Computed values

Task: estimate the B2GP-PLYP-D3(BJ)//ωB97X-D3(BJ) result for the electron-induced heterolysis Zn(OH)₂ → Zn(OH)⁺ + OH⁻ in the gas phase (remark: not checked against measurements).
Answer: thermochemical threshold at 0 K 11.10 eV